First-principles data

Formula	Symmetry	Case	Theory	Result
NbMo₃W₂CN₅	Pm	-	HSE	density of states within about 0.4 eV of the Fermi energy 0.335 states/eV per atom; alloy formation enthalpy from the Pm parent compounds NbW₅CN₅ and NbMo₅CN₅ -14.53 meV atom⁻¹
Zr8C4O	P-4m2	neutral Zr vacancy (site 1 of 4), 26-atom cell	r²SCAN	density of states within about 0.4 eV of the Fermi energy 0.497 states/eV per atom
Ti₅IrGa₂	I4/mmm	neutral iridium-on-gallium antisite defect, 32-atom cell	HSE	density of states within about 0.4 eV of the Fermi energy 0.542 states/eV per atom
Zn₂Al₃	P-3m1	nickel-on-aluminum substitution (next to 6 Al and 6 Zn), 1 in 21	HSE	density of states within about 0.4 eV of the Fermi energy 0.348 states/eV per atom
UV₂	Fd-3m	lanthanum-on-uranium substitution, 1 in 8	r²SCAN-L	density of states within about 0.4 eV of the Fermi energy 1.783 states/eV per atom
MnCoZn₂	P4mm	neutral zinc-on-manganese antisite defect, 32-atom cell	r²SCAN	density of states within about 0.4 eV of the Fermi energy 0.484 states/eV per atom; near-EF spin polarization -22.65 %; cell spin magnetic moment 6.426 μ_B; highest spin magnetic moment among all atomic sites 3.791 μ_B
Sc₄RhPd₂In	R-3m	lithium-on-palladium substitution, 1 in 8	GGA-PBEsol	density of states within about 0.4 eV of the Fermi energy 0.672 states/eV per atom
Nb₂W₂S₇Se	P1	-	LDA	density of states within about 0.4 eV of the Fermi energy 0.507 states/eV per atom
ScRhGa₅	P4/mmm	-	r²SCAN	density of states within about 0.4 eV of the Fermi energy 0.280 states/eV per atom
Ca₂Pd₄AgSb₃	P-4m2	neutral palladium-on-antimony antisite defect (4-fold site), 30-atom cell	TM	density of states within about 0.4 eV of the Fermi energy 0.486 states/eV per atom
CaCuSn	Pnma	arsenic-on-tin substitution, 1 in 8	HSE	density of states within about 0.4 eV of the Fermi energy 0.330 states/eV per atom
Mg4Pd2Sn5	P2/m	-	AM05	density of states within about 0.4 eV of the Fermi energy 0.393 states/eV per atom
CaYRhPd	F-43m	neutral palladium vacancy defect, 32-atom cell	vdW-DF2	density of states within about 0.4 eV of the Fermi energy 0.462 states/eV per atom
Ta₂Nb₂Ru	I4/mmm	hafnium-on-tantalum substitution, 1 in 10	HSE	density of states within about 0.4 eV of the Fermi energy 0.514 states/eV per atom
Zr₆FeSi₂	P31m	-	HSE	density of states within about 0.4 eV of the Fermi energy 0.787 states/eV per atom
Fe₂TlS₂	I4/mmm	-	HSE	density of states within about 0.4 eV of the Fermi energy 0.249 states/eV per atom
hafnium mononitride	P-62m	-	AM05	density of states within about 0.4 eV of the Fermi energy 0.520 states/eV per atom
SrZnSi	P6₃/mmc	-	SOGGA	density of states within about 0.4 eV of the Fermi energy 0.305 states/eV per atom
VMo2	I4/mmm	neutral H interstitial, 27-atom cell	LDA	density of states within about 0.4 eV of the Fermi energy 0.553 states/eV per atom
La₂Ir₄InAs₃	P-4m2	germanium-on-arsenic substitution (8-fold site), 1 in 12	GGA-PBEsol	density of states within about 0.4 eV of the Fermi energy 0.509 states/eV per atom
MgZrPtPd	F-43m	-	GGA-PBEsol	density of states within about 0.4 eV of the Fermi energy 0.605 states/eV per atom
LaCoIn₅	P4/mmm	strontium-on-lanthanum substitution, 1 in 4	AM05	density of states within about 0.4 eV of the Fermi energy 0.475 states/eV per atom
Ca₂Pd₃AuSi₄	P-4m2	copper-on-gold substitution, 1 in 4	GGA-PBEsol	density of states within about 0.4 eV of the Fermi energy 0.470 states/eV per atom
Hf2Ti2CrN4	Cm	-	HSE	density of states within about 0.4 eV of the Fermi energy 0.303 states/eV per atom; near-EF spin polarization -17.78 %; highest spin magnetic moment among all atomic sites 2.557 μ_B
CrNi14Ga	P4/mmm	neutral Ga-on-Ni antisite (site 2 of 5), 32-atom cell	r²SCAN	density of states within about 0.4 eV of the Fermi energy 1.034 states/eV per atom; near-EF spin polarization -39.04 %; cell spin magnetic moment 19.65 μ_B; highest spin magnetic moment among all atomic sites 2.632 μ_B
Hf2Ti3Si4	P21/c	-	HSE	density of states within about 0.4 eV of the Fermi energy 0.438 states/eV per atom
V₂Al₃	C2/m	-	v2-sregTM	density of states within about 0.4 eV of the Fermi energy 0.456 states/eV per atom
Y2Co2Zn	P4/mbm	neutral Y-on-Zn antisite, 30-atom cell	HSE	density of states within about 0.4 eV of the Fermi energy 0.565 states/eV per atom
ZrV3Mo2N6	P3m1	-	mBEEF	density of states within about 0.4 eV of the Fermi energy 0.517 states/eV per atom
La₂BiO₂	I4/mmm	gallium-on-bismuth substitution, 1 in 5	HSE	density of states within about 0.4 eV of the Fermi energy 0.201 states/eV per atom
Hf₂SiAsTe₂	-	neutral hafnium-on-tellurium antisite defect in a sheet, 54-atom cell	HSE	density of states within about 0.4 eV of the Fermi energy 0.224 states/eV per atom
Nb₂W₂S₃Se₅	Pm	-	HSE06+D3(BJ)	density of states within about 0.4 eV of the Fermi energy 0.301 states/eV per atom